At the PBE level, rhombohedral zinc metastannate [R3c] (+1.5% uniaxial strain along [0001]) shows a mean electron effective mass of 0.17 electron masses.
According to PBEsol, orthorhombic Sn2PF [Pmn2_1] has a mean electron effective mass of 0.21 electron masses.
At the PBE+D2 level, trigonal ScGe2SbTe5 [P3m1] (remark: doubtful) shows a mean electron effective mass of 0.48 electron masses.
At the PBEsol level, hexagonal LuGaO3 [P6_3/mmc] (+0.75% shear strain between [0001] and [11-20]) shows a mean electron effective mass of 0.30 electron masses.
According to PBEsol, HfWO5 [C2] (+2.4% biaxial strain in the (100) plane) has a mean electron effective mass of 1.88 electron masses.
At the PBEsol level, Sr2ZrTiO6 [Pmm2] (remark: doubtful) shows a mean electron effective mass of 1.04 electron masses.
At the GFN1-xTB (tight binding) level, monoclinic molybdenum sulfide selenide [C2/m] (remark: doubtful: it relaxed to a cell whose proportions differ from the given one's by over 8%) shows a mean electron effective mass of 0.88 electron masses.
At the GLLB-SC level, monoclinic CdSnBr4 [C2/m] shows a mean electron effective mass of 0.65 electron masses.
At the PBE level, Nb2O5 [Cmmm] (remark: doubtful) shows a mean electron effective mass of 0.37 electron masses. Experimentally, Nb2O5 (phase not stated) has an electron mass of 3 m_e (density-of-states).
According to PBE+U, an isolated sheet of CdMnCl4 (-1% uniaxial strain in its plane, at right angles to a shortest lattice vector) has a mean electron effective mass of 0.47 electron masses.
At the PBEsol level, monoclinic SnGe2SiO8 [C2/m] (+1% uniaxial strain along [001], other dimensions held) shows a mean electron effective mass of 0.25 electron masses.
According to PBEsol, rhombohedral Sn4S7Se [R3m] (+2.4% biaxial strain in the (0001) plane) has a mean electron effective mass of 0.36 electron masses.